Simulation summary

When the (10-11) surface of Sr6Pd2Au (P-31m) (ending in Sr over Sr and Pd) is calculated with DFT-r2SCAN, the scalar surface stress ½ Tr f (positive if tensile) is 0.2 N/m.
When a random substitutional alloy of (Lu₀.₁Bi₀.₉)₂Sn₂O₇ (Fd-3m, no. 227) is calculated with DFT-r2SCAN (remark: The cell didn't keep the structure that is given, since the atoms of one kind of site moved 0.35 Å together, so its values are those of a distorted form), the average Lu–O bond length is 2.48 Å and the average Bi–O bond length is 2.59 Å.